Computed values

SevenNet-0 (machine-learned potential) predicts that Cs3La3S3SeTe2 (No. 8) has an isotropic shear modulus μ (Hill approximation) of 12.03 GPa, a Hill-averaged Young's modulus of 30.92 GPa, a Poisson's ratio νH in the Hill approximation of 0.285, a longitudinal wave velocity of the polycrystalline aggregate of 2.950 km/s, a transverse elastic wave velocity in the polycrystal of 1.616 km/s and a θD from elastic constants of 160.4 K.
PET-OMat-S (machine-learned potential) gives B2Mo (No. 194) an isotropic shear modulus μ (Hill approximation) of 216.3 GPa, a Hill-averaged Young's modulus of 525.9 GPa, an elastic stiffness constant C11 of 583.1 GPa, an elastic stiffness constant C12 of 140.0 GPa, an elastic stiffness constant C13 of 176.6 GPa and an elastic stiffness constant C33 of 628.2 GPa. When B2Mo (phase not stated) is measured, the Young's modulus is 569 GPa.